[ωB97M-V//ωB97X-D3(BJ)] gas-phase dissociation GeCl(OEt)⁻ → Ge(OEt)⁻ + Cl (remark: not checked against measurements): 0 K dissociation energy = 4.48 eV
[B3LYP-D4/C-PCM] In-N scission intermediate (InN model cluster: InCl2(H2O)-NH2, etchant: H3PO4, solvent: water), 3 further explicit waters, etchant at 1 mol/L, a path on which the metal first binds the new group; at this point: with the bond whole and a new group other than water on the metal: In–N(leaving group) distance = 2.255 Å
[RPBE on r2SCAN geometries] the intrinsic stacking fault on (111) in a random fcc Al0.833Mg0.167 alloy, without segregation (remark: the same calculation in r2SCAN missed its lab check): stacking-fault energy γSF = 92.7 mJ/m²
[PBEsol] clean (0001) surface of ruthenium, band of the rock of CH3 bonded to Ru and Si (mixed with the rock of CH3 bonded to Si; the 3rd highest in wavenumber of 3 such; 3 modes per cell) at the reacting site before the step Cl* + SiMe3* → SiMe3Cl (earlier: SiMe3Cl dissociates at its bond to Cl), lateral cell size 1.0 nm² (remark: such values missed their lab check in r2SCAN+rVV10): harmonic vibrational frequency (intensity-weighted average) = 678 cm^-1
[r2SCAN-D4//ωB97X-D3(BJ)] gas-phase dissociative ionization e⁻ + ZrF4(SMe2) → ZrF4⁺ + Me2S + 2 e⁻ (remark: not checked against measurements): Eth (thermochemical, 0 K) = 14.19 eV
[rev-vdW-DF2 on r2SCAN+rVV10 geometries] porous methylated silica glass (SiCOH) containing two CH3 groups per three Si (modeled by Si27C18O45H54), reaction Si-O + NH3 → Si-NH2 + H-O of one molecule with one Si-O bond, site selected as typical, Si–O distance 1.62 Å, first shell of 3 O and 1 C for the attacked Si and 2 Si for the leaving O, Si–O–Si = 152° (remark: the same calculation in r2SCAN+rVV10 missed its lab check on reaction energies; the glass is a bond-switching model): product-state energy with the free molecule plus empty glass as the zero of energy (negative = more stable) = 0.60 eV
[r2SCAN-D4//ωB97X-D3(BJ)] gas-phase electron-impact dissociative ionization e + SnH3(SiH3) → SnH3⁺ + SiH3 + 2e (remark: not checked against measurements): Eth (thermochemical, 0 K) = 10.39 eV
[DD-RSH-CAM] indium(III) phosphide, hydrogen in an interstitial position (H_i) (remark: this method missed its lab check): trap level Et − Ev (+/−) = 1.32 eV, trap depth Ec − Et (+/−) = 0.13 eV
[r2SCAN ΔSCF on r2SCAN+rVV10 geometries] bare RuAl(110), F atom (in F4W; bonded to W, and to Al of the surface) of reacted WF6 (split into F4W (on Al and Ru) and 2 × F (on Al and Ru)), coverage 1.00 per nm² (remark: not checked against measurements; other products may be lower): F 1s core-level shift (CLS) from F bound to W in gas-phase WF6 after conversion to the vacuum scale by adding the adsorbate-free surface's work function = -3.47 eV, initial-state contribution to the F 1s core-level shift relative to F bonded to W in gas-phase WF6, with the work function of the adsorbate-free surface added = -0.88 eV, electronic relaxation part of the work-function-corrected fluorine 1s XPS shift vs. F attached to W in WF6 vapour (Φ of the adsorbate-free surface added) = -2.59 eV
[ωB97M-V/C-PCM//B3LYP-D4] aqueous-phase Si–H hydrolysis by H2O in the Si(SiH3)F2-H cluster model of Si, associative mechanism, in pure water, 3 extra water molecules treated explicitly (remark: this method missed its lab check): Gibbs free energy of activation ΔG‡ at 25 °C for the greatest climb from the reactants or any previously reached minimum = 70.1 kJ mol⁻¹, log10 of the reaction rate per bond in 1/s from the Eyring equation for pure water at 25 °C = 0.5
[transition-state theory on optB88-vdW//r2SCAN+rVV10] clean (100)-oriented TiN surface, reaction Mo(NtBu)2(NMe2)2 → Mo(NtBu)2(NMe2)* + NMe2* (Mo(NtBu)2(NMe2)2 = bis(tert-butylimido)bis(dimethylamido)molybdenum) at a full inhibitor layer of butanal (bound by butanal → C4H7O* + ½ H2; 5.6 per nm²), less one molecule per cell,, lateral cell area 1.78 nm², under 10 Pa of gas (remark: not checked against measurements; an unconfirmed saddle; with estimated vibrations): log10 of the first-order rate constant for reaction of the adsorbed species, in s⁻¹, at 250 °C = -13.2
[r2SCAN on HSE06 geometries] monoclinic hafnia, lanthanum-hydrogen pair (La_Hf–H_i), charge +1, spin 1/2, about C1 symmetry, nucleus: Hf with 7 O at 2.02 to 2.47 Å, 2.05 Å from the atom with the most spin: spin-up minus spin-down electron count in the atom's Voronoi cell = -0.012 electrons
[r2SCAN+rVV10//rev-vdW-DF2] adsorbed CH3C(O)2CHC(CH3)O on Ni(111) (remark: the same calculation in rev-vdW-DF2 missed its lab check; some starts fell apart, so it may be short-lived): formation energy E_f with respect to gaseous CH4, H2O and H2 = 5.01 eV
[r2SCAN] alpha-aluminum oxide (R-3c), nitrogen hopping between interstitial positions, path: the lowest for long-range travel, charge -3 (remark: not checked against measurements): migration energy Em at ΔV/V0 = -1.5% (hydrostatic) = 2.537 eV, migration energy Em at ΔV/V0 = +1.5% (hydrostatic) = 2.451 eV, migration barrier Em (ε_biaxial = -2%, (001) plane) = 2.477 eV, migration barrier Em (ε_biaxial = +2%, (001) plane) = 2.467 eV, activation energy for migration in the most favorable orientation, uniaxially stressed along [100] to -1% strain = 2.414 eV, activation energy for migration in the most favorable orientation, uniaxially stressed along [100] to +1% strain = 2.467 eV
[HSE06 ΔSCF on r2SCAN geometries] zinc-blende GaAs (F-43m), B on Ga's site next to interstitial H, charge +1, atom: As with 1 H at 1.54 Å, 1 B at 2.14 Å and 2 Ga at 2.53 Å, 1.5 Å from the defect (remark: such values missed their lab check; one k-point can split like atoms by about 0.3 eV): As 3d core-level shift relative to the perfect crystal = 1.14 eV
[r2SCAN+rVV10] bare platinum(111), reaction HfCp2Me2 → Hf(C5H5)Me2* + C5H5* (HfCp2Me2 = bis(cyclopentadienyl)dimethylhafnium), lateral cell area: 1.07 nm² (remark: this method missed its lab check on barriers; a higher saddle may lie on the way; its electronic state is in doubt): transition-state level, with the zero of energy at the separated reactants = -2.10 eV
[harmonic transition-state theory on RPBE//rev-vdW-DF2] H2O(a) + Cl(a) → HCl(a) + OH(a) on NiSi2(111) (Si-terminated) (remark: a lower minimum lies just before the saddle): log10(kf/s⁻¹) at 200 °C, per site at unit coverages = 10.6, log10(kf/s⁻¹) at 300 °C, per site at unit coverages = 10.8, log10(kf/s⁻¹) at 400 °C, per site at unit coverages = 10.9
[rev-vdW-DF2] β-Si3N4(0001) covered with NH2 (6.0 nm⁻²) and NH (6.0 nm⁻²), band of the N-H stretch of weakly hydrogen-bonded NH bonded to two Si (one mode per cell) at the reacting site after the step N-MoF5* + N2H4 → N-MoF4(NHNH2)* + HF (earlier: MoF6 binds at N-H and loses F as HF; one surface proton had also moved), lateral cell size 1.5 nm² (remark: such values missed their lab check in r2SCAN+rVV10; the product may have lower forms): harmonic frequency = 3358 cm^-1
[r2SCAN-D4//ωB97X-D3(BJ)] gas-phase dissociative attachment (e + GeCl2(OH) → OH⁻ + GeCl2) (remark: not checked against measurements): Eth (thermochemical, 0 K) = 0.69 eV
[PBE0-D3(BJ)/SMD//B3LYP-D4] the aqueous cleavage of the Hf-O bond of Hf(OH)3-OZr(OH)3 (a cluster model of doped or mixed HfO2) by H2O2 (keeping its O-O bond), 3 further explicit waters, etchant at 1 mol/L, a path on which the metal first binds the new group (remark: this method missed its lab check; the metal has fewer neighbors than in many solids, so may react far more easily than its film; the metal may hold too few waters; ωB97M-V's barriers on metals are below measured ones; forms with a further bridge, which can be much lower, were left out): Gibbs free energy of activation ΔG‡ at 25 °C for the greatest climb from the reactants or any previously reached minimum = 50.5 kJ mol⁻¹, common logarithm of the transition-state theory (TST) rate per bond per second in 1 molar etchant at 25 °C = 4.0
[HSE06] aluminum nitride, calcium at the aluminum position (Ca_Al), most stable geometry for each charge state (remark: not checked against measurements): thermodynamic transition level ε(0/-1) relative to the valence band maximum at a hydrostatic volumetric strain of -1.5% = 1.026 eV, thermodynamic transition level ε(0/-1) relative to the valence band maximum at a hydrostatic volumetric strain of +1.5% = 1.008 eV, (0/-1) charge transition level above the VBM at -2% biaxial strain in the (001) plane = 1.240 eV, (0/-1) charge transition level above the VBM at +2% biaxial strain in the (001) plane = 0.789 eV, CTL (0/-1) from the valence band edge at -1% strain, [100] uniaxial loading, most favourable orientation = 1.062 eV, CTL (0/-1) from the valence band edge at +1% strain, [100] uniaxial loading, most favourable orientation = 0.976 eV
[ωB97M-V//ωB97X-D3(BJ)] unimolecular decomposition of SiClI3(g) to SiI3(g) and Cl(g) (remark: not checked against measurements): bond dissociation energy D_0 = 4.36 eV
[PBEsol (partly with r2SCAN force constants) + T-matrix] diamond (carbon), substitutional sodium impurity (Na_C), charge state +1, 2 unpaired electrons (remark: not checked against measurements; leaves out scattering by the defect's spin or reorientation; rough, as its spin state depends on the k-points; sensitive to a small gap between the defect's levels): frequency of resonant phonon scattering = 5.3 THz
[harmonic transition-state theory on r2SCAN+rVV10//rev-vdW-DF2] reaction Ni(CH2CHCH2)2(a) → Ni(CH2CHCH2)(CH2CCH2)(a) + H(a) on δ-Ni2Si(100), Ni termination, b < a < c axis convention (remark: the same calculation in rev-vdW-DF2 missed its lab check on barriers): log10(kf/s⁻¹) at 200 °C = 5.7, log10(kf/s⁻¹) at 300 °C = 7.0, log10(kf/s⁻¹) at 400 °C = 7.9, log10 of the reverse rate coefficient in s⁻¹ per surface site at 300 °C, for unit coverages of the reacting species = 7.5, log10 of the reactive sticking coefficient at 300 °C = 0.0